DFT results

Crystal; Space group; System; Theory; Remark; Electron affinity (semilocal DFT) [eV]; Semilocal ionization energy [eV]
(0001)-oriented LaNiI surface; P3̄m1, no. 164; -; r2SCAN+rVV10; -; 4.51; 4.67
(110)-oriented orthorhombic bismuth tungsten oxide surface; Pca2₁, no. 29; -; r2SCAN+rVV10; -; 3.95; 6.45
(101̄4)-oriented dolomite-type SrSn(BO₃)₂ surface; R3̄, no. 148; -; r2SCAN+rVV10; about 0.9 eV more on a face of like energy; 2.38; 7.02
Mg3Te2Se; Cc; (010) surface; DFT (r2SCAN); -; 3.21; 6.16
lead metaarsenite (PbAs₂O₄); P2₁/c, no. 14; (011) surface; DFT (r2SCAN); -; 2.35; 5.66
(100)-oriented InGa₂N₃ surface; Cmc2₁, no. 36; -; r2SCAN+rVV10; "from the mean of two faces 0.6 eV apart; about 0.6 eV more on a face of like energy"; 4.14; 5.64
(100)-oriented MgZnS₂ surface; P4̄m2, no. 115; -; DFT (r2SCAN); from the mean of two faces 0.6 eV apart; 3.39; 6.56
MgAl2GeN4; I-42m; (110) surface; DFT (r2SCAN); from the mean of two faces 0.8 eV apart; 2.17; 6.15
(101̄0)-oriented colquiriite-type LiCaGaF₆ surface; -; -; r2SCAN+rVV10; about 0.5 eV more on a face of like energy; 2.11; 9.78
(111)-oriented Y₃U₂O₁₀ surface; C2/m, no. 12; -; DFT (r2SCAN); -; 4.65; 5.00
(001)-oriented Sb₂S₆O₂₁ surface; P1̄, no. 2; -; r2SCAN+rVV10; -; 4.11; 9.22
(22̄1)-oriented ZnNi₉O₁₀ surface; P1̄, no. 2; -; r2SCAN+U+rVV10; -; 2.04; 5.10
(001)-oriented Cs₂MnF₈ surface; Pnma, no. 62; -; r2SCAN+rVV10; the crystal distorts in a learned potential; 7.43; 8.16
HoAgTeS; P3m1; (11-20) surface; r2SCAN+rVV10; 4f levels left out; 3.14; 4.75
(100)-oriented NaLiTe surface; Pnma, no. 62; -; r2SCAN+rVV10; about 0.9 eV more on a face of like energy; 0.20; 3.42
(110)-oriented cubic lanthanum aluminium oxide surface; -; -; DFT (r2SCAN); "about 1.5 eV less on a face of like energy; the crystal distorts in a learned potential"; 2.67; 6.71
(100)-oriented Zn₅TeSe₄ surface; I4̄m2, no. 119; -; r2SCAN+rVV10; -; 4.07; 5.64
(100)-oriented Zn₂BeO₃ surface; Imm2, no. 44; -; r2SCAN+rVV10; -; 3.88; 6.16
(001)-oriented BaLu₂O₄ surface; Pnma, no. 62; -; r2SCAN+rVV10; about 1.8 eV less on a face of like energy; 1.36; 4.85
(110)-oriented ZnSiAsP surface; I2₁2₁2₁, no. 24; -; r2SCAN+rVV10; -; 4.07; 5.42
(112̄0)-oriented CdAlAsSe surface; R3m, no. 160; -; r2SCAN+rVV10; -; 3.94; 5.71
MgB2C2; Pnnm; (010) surface; r2SCAN+rVV10; -; 1.05; 2.56
(010)-oriented Tb(SeO₃)Br surface; Pnma, no. 62; -; r2SCAN+rVV10; 4f levels left out; 2.88; 7.47
(100)-oriented Bi₂WO₄(TeO₃)₂ surface; C2/c, no. 15; -; r2SCAN+rVV10; -; 2.72; 5.89
(001)-oriented Na₂SnTeO₆ surface; P2₁/c, no. 14; -; DFT (r2SCAN); about 0.4 eV more on a face of like energy; 4.07; 6.17
(110)-oriented MgCdZn₂S₄ surface; I4̄2m, no. 121; -; r2SCAN+rVV10; from the mean of two faces 0.5 eV apart; 3.85; 6.45
(101)-oriented SrPrCuSe₃ surface; Pnma, no. 62; -; r2SCAN+rVV10; 4f levels left out; 4.42; 5.64
tricalcium orthophosphate (Ca₃(PO₄)₂); R3̄m, no. 166; (0001) surface; r2SCAN+rVV10; about 3.2 eV more on a face of like energy; -1.48; 4.84
(0001)-oriented Ge₂As₂Se₅ surface; P3̄m1, no. 164; -; r2SCAN+rVV10; -; 4.50; 5.02
(100)-oriented Cd₂TeSe surface; P4̄m2, no. 115; -; DFT (r2SCAN); -; 4.75; 5.68
cobalt zirconium hexafluoride (CoZrF₆); R3̄, no. 148; (011̄2) surface; r2SCAN+rVV10; -; 4.94; 6.86
lithium tetrathioantimonate (Li₃SbS₄); Pmn2₁, no. 31; (010) surface; r2SCAN+rVV10; -; 3.89; 6.51